Compound & Symmetry & Method & Remark & E$_f$ [eV/atom] \\
\hline
monoclinic ZrSn$_3$Se$_7$S & Cm & r²SCAN+D3(BJ) & - & -0.7 \\
PtCuO2 & Pmna & MACE-MPA-0 (machine-learned potential) & - & -0.6 \\
rhombohedral Mg$_2$TiGeO$_6$ & R3 & SevenNet-0 (machine-learned potential) & - & -2.6 \\
cubic Li$_2$AgPd & Fm$\bar{3}$m & vdW-DF-cx & doubtful: it includes the strain energy of another functional's geometry & -0.3 \\
hexagonal MoSeTe & P6$_3$mc & DFT-LDA & doubtful: it includes the strain energy of another functional's geometry & -0.4 \\
rhombohedral NaLiNb$_2$O$_6$ & R3 & DFT (PBEsol) & - & -2.6 \\
InGaO3 & R32 & MACE-MPA-0+D3(BJ) (machine-learned potential) & - & -1.9 \\
GeSiCSn & P3m1 & DFT (PBEsol) & doubtful: it includes the strain energy of another functional's geometry & 0.4 \\